Computed values

transition-state theory on optB88-vdW//r²SCAN+rVV10 (no better than guessing on published processes) run on bare W(110) vs. a-SiO2 (4.1 OH/nm²), initial uptake of WCl5 after the inhibitor bis(dimethylamino)dimethylsilane (100 Pa; a layer with a one-molecule gap in each cell wherever it stays), precursor pressure at the surface 10 Pa (remark: r2SCAN+rVV10 missed its lab check on sticking probabilities; first steps on ideal surfaces, not a film's selectivity; one patch of a glass that a learned potential made; the slab has a lower form; this approach missed its lab check on selectivity; uptake on W(110) may be too high) finished: log10[uptake rate on W(110) / uptake rate on SiO2] at 250 °C = 3.9